Within LDA, ThCr2Si2-type ScCo2Si2 is found to have a N(E) within ~0.2 eV of E_F of 0.508 states/eV per atom.
Pb4GeSn3 [Cmm2] was studied in r²SCAN, where its N(E) within ~0.2 eV of E_F equals 0.168 states/eV per atom.